Calculated properties

According to r2SCAN+rVV10, Cs4EuCl6 (space group R-3c) has a volume of 37.0 Å³/atom.